Calculated properties

Crystal	Symmetry	Theory	a [angstrom]	Mass density [g/cc]	⟨dNN⟩ [angstrom]	Shortest Sr–neighbor distance in the first coordination shell [angstrom]	Longest Sr–X distance (X = first-shell neighbor) [angstrom]
AuScSr2O6	No. 225	HSE06 hybrid DFT	8.022	6.603	2.145	2.836	2.836